Calculated properties

According to HSE, (N₂)_i in low-density a-InGaZnO₄ (ρ = 4.75 g cm⁻³) (void-adjacent site where it sits as molecular N₂ in charge state 0, neither N bonded to a metal, EF at the CBM, relative to N₂ gas) (remark: a learned potential made the glass; not checked against measurements; without dispersion; one site in one model) has an energy required to form the defect in charge state 0 of -0.11 eV.
At the optB88-vdW//rev-vdW-DF2 level, CHC(C)O on Rh(211) with 16.9 preadsorbed O atoms per nm² (slab cell with a surface area of 1.07 nm²) (remark: the same calculation in rev-vdW-DF2 missed its lab check on clean surfaces; the surface itself rearranges; the layer rearranges into a higher form than its reference, and a lower one may exist; an adsorbed state may be short-lived; the layer has a lower arrangement that the search missed; may include a further rebuilding of the surface; the layer is metastable) shows an energy of formation from CH₄(g), H₂O(g) and H₂(g) of 5.46 eV and a change in E_ads with respect to the pristine surface (positive = less strongly bound) of 1.98 eV.